When the point defect C_As in cubic boron arsenide (defect charge of -1) is calculated with PBEsol (remark: from a small supercell, whose images affect the defect strongly), the distance between C and its 4 nearest B neighbours is 1.72 angstrom and the k_stretch(C–B) for the 4 nearest B atoms is 5.8 eV/Å².